{"formula": "MgHgCd2S4", "sg": "I-42m", "case": "(001) surface, ending in half a plane of Cd over 2 S", "xc": "r2SCAN+rVV10", "calculated band gap at the surface [eV]": 1.60}
{"formula": "orthorhombic Sr₄RhTaO₈", "sg": "Cmmm", "case": "(010) surface plane, terminated by 2 O over 2 Sr", "xc": "r²SCAN", "calculated band gap at the surface [eV]": 1.93}
{"formula": "orthorhombic Rb₂S₅", "sg": "P2₁2₁2₁", "case": "(010) surface plane, terminated by a half layer of Rb₂S₂ over S, S, S, RbS, RbS, S, S, S and Rb₂S₂", "xc": "r2SCAN+rVV10", "calculated band gap at the surface [eV]": 1.96}
{"formula": "monoclinic Bi₃CuO₆", "sg": "P2/m", "case": "(110) surface plane, terminated by O over O and BiO", "xc": "r²SCAN", "calculated band gap at the surface [eV]": 0.42}